When the etch step (*O)SiCl3 + Cl2(g) → *OCl + SiCl4(g) (Cl2 breaking the last Si-O back bond; once the site has reacted with 2 HCl) on a-SiO2 (4.1 OH/nm²) (at the Si that starts bonded to O at 1.61, Cl at 2.01, Cl at 2.03 and Cl at 2.04 Å, whose 1.61 Å bond breaks, 1.45 nm² cell) is calculated with r2SCAN+rVV10 (remark: one patch of a glass that a learned potential made; one site of one small amorphous model; the surface is metastable, as it has a lower form), the highest occupied level of the slab (before the step, relative to vacuum) is -8.06 eV and the lowest unoccupied level of the slab (before the step, relative to vacuum) is -1.65 eV.
When the etch step (*N)2Si(OH)2 + H2O(g) + H2O(g) → (*N)Si(OH)3 + *NH + H2O(g) (H2O breaking the Si-N back bond, with a second H2O as the proton's relay; once the site has reacted with 1 H2O; the site also has a dative bond to *NH2) on (0001) face of beta-Si3N4 carrying 6.0 OH and 6.0 NH groups per square nanometer (1.50 nm² cell) is calculated with r2SCAN+rVV10 (remark: one edge is a state of the slab's back; the surface is metastable, as it has a lower form), the highest occupied level of the slab (before the step, relative to vacuum) is -6.43 eV and the lowest unoccupied level of the slab (before the step, relative to vacuum) is -1.81 eV.